Computed values

Compound; System; Theory; Shortest Mg–O bond length [Å]; Longest Mg–O bond length [Å]; Bond length between surface Mg and adsorbate O [Å]
bare MgO(100); "surface Mg atom (bonded to 5 O, and to O of the adsorbate; 0.1 Å above the adsorbate-free surface's top heavy atom; one of 2 alike) beside adsorbed atomic O, coverage 0.71 per nm²"; r²SCAN+rVV10; 2.05; 2.32; 2.07